DFT results

* Na3TaS2Se2 (space group Fmm2, orthorhombic): GGA-PBEsol static dielectric constant ε0 11.8
* CrB-type NbB (space group Cmcm), +1.5% shear strain between [001] and [010]: r²SCAN minimum optical phonon frequency ω_min at the Γ point (imaginary modes negative) 221.3 cm⁻¹